Formula & Method & Remark & Activation energy from the adsorbed reactant [eV] \\
\hline
reaction Mo(CH$_3$NCH$_2$)* → Mo* + CH$_3$NCH$_2$* on Si-terminated Mo$_5$Si$_3$(110) & rev-vdW-DF2 & this method missed its lab check & 1.53 \\